Calculated properties

Formula	Space group	Theory	Formation energy [eV per atom]
C15H12AgN3O3S	P-1	r2SCAN+rVV10	-0.04
TiWB	Fmmm	r2SCAN	-0.54
ZrPdGa	P6̄m2, No. 187	r2SCAN	-0.75
MgPdAs	P4/nmm, No. 129	r2SCAN	-0.58
ReF₅	C2/c, No. 15	r2SCAN+rVV10	-2.31
Ca₂Os₂Si₂C	C2/m, No. 12	r2SCAN	-0.57
Zr₅TiRh₆	C2/m, No. 12	r2SCAN	-0.88
InIrSe3	C2	r2SCAN+rVV10	-0.46
BaAu₂SnBi	P2₁/m, No. 11	r2SCAN+rVV10	-0.62
Ag₂MnGaS₄	I4̄, No. 82	r2SCAN	-0.59
K2Ga2As2O7	Imm2	r2SCAN	-1.82
Cr₃Fe₄	I4/mmm, No. 139	r2SCAN	0.16